HSE06-D3(BJ)//r2SCAN+rVV10 predicts that the reaction Si-H* + MoF6 → Si-F* + MoHF5 on β-Si3N4(0001) with 6.0 Si-H and 6.0 NH per nm² (1.50 nm² cell) (remark: r2SCAN+rVV10 missed its lab check on barriers; includes a rearrangement of the surface; the adsorbed molecule has a nearly broken bond) has an Ea from the adsorbed state of 3.03 eV.
HSE06-D3(BJ)//r2SCAN+rVV10 gives the reaction O-H* + RuO4 → O-RuO3(OH)* on monoclinic HfO2(-111) hydroxylated to 2.3 OH/nm² at terminal sites and 2.3 OH/nm² at bridging sites (in-plane cell area 1.31 nm²) (remark: r2SCAN+rVV10 missed its lab check on barriers; a lower path may exist; the adsorbed and transition states count from slightly different forms of the surface; the reference surface relaxed to a lower form; the surface rearranged as it relaxed) an Ea from the adsorbed state of 1.21 eV.